| crystal | symmetry | system | theory | remark | surface formation energy [J/m^2] |
|---|---|---|---|---|---|
| BaMg2AgGa | I4mm | (100) facet, 7.0 Å film | MACE-MPA-0 (machine-learned potential) | - | 0.6 |
| Zr2AgAl | I4/mmm | (100) facet, 6.4 Å film | MACE-MPA-0 (machine-learned potential) | - | 1.5 |
| Au5Sn | R32 | (10-10) facet, 4.4 Å film | MACE-MPA-0 (machine-learned potential) | - | 0.6 |
| MoRh | P4/mmm | (110) facet, 7.7 Å film | r2SCAN+SOC | - | 3.0 |
| Y2Sc2Ge2N | I4/mmm | (100) facet, 10.6 Å film | DFT-PBEsol | - | 1.5 |
| Ta2WB2 | P4/mbm | (100) facet, 12.1 Å film | vdW-DF3-opt1 | doubtful: it includes the strain energy of another functional's geometry | 4.0 |
| Sc4Pd2AuGa | R-3m | (10-10) surface, 6.7 Å film | PET-OMat-S (machine-learned potential) | - | 1.2 |
| Pd2CuIn | I4/mmm | (100) surface, 6.1 Å film | DFT (r2SCAN) | - | 1.4 |
| Mg2Cd3S3Te2 | R3m | (11-20) facet, 8.5 Å film | hybrid DFT (HSE06) | - | 0.3 |
| Pd5Sn | Cmme | (110) facet, 9.1 Å film | BEEF-vdW | doubtful: it includes the strain energy of another functional's geometry | 1.2 |
| GdPtP | P-6m2 | (11-20) facet, 10.3 Å film | SevenNet-l3i5 (machine-learned potential) | - | 1.2 |
| Au5Cu3 | P4/mmm | (110) facet, 8.0 Å film | DFT-PBEsol | - | 1.4 |
| TiVC | I41md | (110) facet, 6.4 Å film | vdW-DF-cx | doubtful: it includes the strain energy of another functional's geometry | 2.6 |
| B2PSb | R3m | (11-20) facet, 10.4 Å film | hybrid DFT (HSE06) | doubtful: it includes the strain energy of another functional's geometry | 1.2 |
| LaAg2Sn2 | I4/mmm | (100) facet, 6.8 Å film | HSE12 | doubtful: it includes the strain energy of another functional's geometry | 1.1 |
| CdZn4SSe4 | I-4m2 | (100) facet, 8.0 Å film | hybrid DFT (HSE06) | - | 0.3 |
| FrLuS2 | R-3m | (11-20) facet, 4.0 Å film | DFT (r2SCAN) | - | 0.3 |
| V2In | I4/mmm | (110) facet, 6.7 Å film | hybrid DFT (HSE06) | doubtful: it includes the strain energy of another functional's geometry | 2.1 |
| CoNi | C2/m | (001) surface, 3.8 Å film | PBEsol+SOC | - | 2.6 |
| TaSn | P213 | (001) surface, 5.4 Å film | r2SCAN+SOC | - | 1.3 |
| rammelsbergite (NiAs2) | Pnnm | (100) surface, 11.8 Å film | DFT-PBEsol | - | 1.5 |
| HfPd2Cu | Pmmn | (100) surface, 4.5 Å film | r2SCAN+SOC | doubtful: it includes the strain energy of another functional's geometry | 1.6 |
| Ti4CoZn3 | P4/mmm | (110) facet, 4.3 Å film | DFT-PBEsol | - | 1.9 |
| Nb3Ag2 | I4/mmm | (110) facet, 9.5 Å film | vdW-DF3-opt1 | doubtful: it includes the strain energy of another functional's geometry | 1.9 |